Computed values

MgPd<sub>6</sub>BBi [#216] / PBEsol, Reuss's bound at 300 K / Reuss lower bound on the bulk modulus at room temperature from GGA-PBEsol: 144.3 GPa